First-principles data

[a learned potential, on a structure that the potential relaxed and DFT didn't] OsSiTe in Pmn2_1: volume by a learned potential, on a structure that it relaxed and DFT didn't = 18.46 Å³ per atom, formation energy by a learned potential, on a structure that it relaxed and DFT didn't = -0.094 eV per atom, energy above rivals by a learned potential, on a structure that it relaxed and DFT didn't = 198 meV per atom